Computed values

Q: What does r²SCAN+U give for CuCrTeO$_{6}$ (No. 102)?
A: The formation energy from the elements is -1.35 eV atom⁻¹.

Q: What does DFT (r2SCAN) give for a (110)-oriented surface of Zn$_{4}$Sn$_{2}$O$_{7}$(O$_{3}$) (No. 44) (remark: may be polar)?
A: The surface energy per unit area is 0.76 J m⁻².

Task: estimate the r²SCAN+rVV10 result for ordered CdSe$_{0.5}$S$_{0.5}$ (No. 156).
Answer: shear modulus G 15 GPa and Young's modulus (Y) 41 GPa

Task: estimate the r²SCAN+rVV10 result for ilmenite-type TlSbO3 (R-3).
Answer: formation energy from the elements -1.43 eV atom⁻¹